compound & symmetry & case & method & result & lab value \\
\hline
β-tantalum oxynitride & - & - & HSE06 & electronic part of the relative permittivity (ε$_{el}$) 7.14; wavenumber of the lowest optical phonon at the Γ point 132 cm⁻¹; maximum phonon frequency ω$_{max}$ at Γ (with NAC) 857 cm⁻¹ & - \\
Rb2Sn2O3 & R-3m & - & AMSET without the carriers' screening of phonons (r2SCAN's bands fitted to HSE06's, with spin-orbit coupling) & AMSET-calculated electron mobility μ$_{e}$ at 900 K 9 cm² V⁻¹ s⁻¹; n-type PF_max at 900 K calculated with AMSET 6.2 μW/(cm K²); S (AMSET, n$_{e}$ = 10¹⁹ cm⁻³, T = 900 K) -367 uV/K; maximum figure of merit zT under electron doping at 900 K using an assumed lattice thermal conductivity 0.36; AMSET electron mobility along the second-best axis at 900 K 10 cm² V⁻¹ s⁻¹; Fröhlich scattering rate for electrons in the pristine material at 900 K 352.7 per ps & - \\
K3In3Bi2 & Cmcm & - & r2SCAN & calculated density 4.74 g/cm^3; E$_{compound}$ − E$_{competing}$ phases 106 meV/atom; cohesive energy 2.11 eV atom⁻¹; Fermi-level density of states 0.15 per eV per atom & - \\
As$_{2}$Ba$_{3}$P & No. 189 & temperature: 300 & Boltzmann equation in the hybrid HSE06 & orientationally averaged κ$_{ph}$ at T = 300 K from the BTE with HSE06 force constants 2.39 W/mK; min. principal κ$_{L}$ (300 K, BTE, HSE06) 2.36 W/mK; lattice thermal conductivity anisotropy ratio κ$_{max}$/κ$_{min}$ at 300 K (BTE, HSE06) 1.02; phonon ⟨Γ/ω⟩ at 300 K (HSE06, BTE) 2.01 %; ratio of coherences' conductivity κ$_{C}$ to total lattice thermal conductivity at 300 K (Boltzmann equation, HSE06) 4.69 % & - \\
AuCdSn & No. 216 & - & r2SCAN & ΔE$_{f}$ -0.20 eV atom⁻¹ & - \\
LaMg$_{4}$Ni & No. 189 & - & r2SCAN & shear modulus 23 GPa; Young's modulus (Y) 60 GPa & - \\
wurtzite CdS & P63mc & temperature: 300 & PBEsol & PBEsol phonon thermal conductivity in the c direction at 300 K from the Boltzmann transport equation 13.52 W/mK & thermal conductivity = 0.2 W/(cm K) (wurtzite, along c) \\
Ni$_{2}$Si (dinickel silicide) & No. 139 & (111) slab, spin polarization neglected & r2SCAN & E$_{vac}$ − E$_{F}$ 4.88 eV & Ni2Si (Pnma): work function = 4.94 eV \\
CaMgZnAs2 & P3m1 & temperature: 900, bands: hse06, carriers: electrons, doping: 19 & r2SCAN's bands fitted to HSE06's (with spin-orbit coupling) & band-gap energy of the bands employed, from HSE06 with spin-orbit coupling (SOC) 1.50 eV & - \\
RuSi4P4 & P1 & - & r2SCAN & calculated density 3.70 g/cm^3; E$_{compound}$ − E$_{competing}$ phases -76 meV/atom; cohesive energy 4.69 eV atom⁻¹ & - \\
Sr2CuGaO3S & P4/nmm & temperature: 300 & Boltzmann equation in the hybrid HSE06 & orientationally averaged κ$_{ph}$ at T = 300 K from the BTE with HSE06 force constants 3.16 W/mK; min. principal κ$_{L}$ (300 K, BTE, HSE06) 1.69 W/mK; lattice thermal conductivity anisotropy ratio κ$_{max}$/κ$_{min}$ at 300 K (BTE, HSE06) 2.31; phonon ⟨Γ/ω⟩ at 300 K (HSE06, BTE) 4.10 %; ratio of coherences' conductivity κ$_{C}$ to total lattice thermal conductivity at 300 K (Boltzmann equation, HSE06) 12.01 % & - \\
Ba$_{2}$La$_{2}$MgO$_{12}$Ti$_{3}$ & No. 1 & - & r2SCAN & calculated density 6.04 g/cm^3; E$_{compound}$ − E$_{competing}$ phases 35 meV/atom; cohesive energy 6.53 eV atom⁻¹ & - \\
Mg$_{2}$GeO$_{4}$ (magnesium orthogermanate) & No. 164 & - & HSE06 & lattice thermal conductivity (LTC) along the highest-LTC direction, HSE06-BTE, 300 K 8.73 W/mK & - \\
AlGeTe$_{3}$ & No. 162 & - & r2SCAN+D4 & V/N 30.1 Å³/atom & - \\
AgAl$_{2}$CuS$_{4}$ & No. 121 & - & AMSET without the carriers' screening of phonons (r2SCAN's bands fitted to HSE06's, with spin-orbit coupling) & hole mobility at 600 K (AMSET) 7 cm² V⁻¹ s⁻¹; p-type PF_max (AMSET, 600 K) 9.1 μW/(cm K²); AMSET thermopower at 600 K for 10¹⁹ cm⁻³ hole doping 495 uV/K; peak p-type ZT at 600 K with an assumed lattice thermal conductivity 0.42; hole mobility μ$_{h}$ at 600 K along the second-highest-mobility axis (AMSET) 6 cm² V⁻¹ s⁻¹; Fröhlich scattering rate for holes in the pristine material at 600 K 155.7 per ps & - \\
LiBO$_{2}$ (lithium metaborate) & No. 122 & - & HSE06 & lattice thermal conductivity κ$_{a}$ at 300 K (Boltzmann transport, HSE06 hybrid functional) 35.88 W/mK; HSE06 phonon thermal conductivity in the b direction at 300 K from Boltzmann transport theory 35.88 W/mK; lattice thermal cond. κ$_{latt}$ ∥ c (T = 300 K, HSE06, Boltzmann eq.) 38.23 W/mK; cutoff MFP giving half of the total lattice thermal conductivity at 300 K by the BTE with the HSE06 hybrid functional 73.1 nm; average isotopically pure lattice thermal conductivity at 300 K (BTE, HSE06) 37.97 W/mK; proportion of heat-carrying phonon scattering due to 4-phonon interactions at 300 K (Peierls-Boltzmann equation, HSE06 hybrid functional) 4.1 % & - \\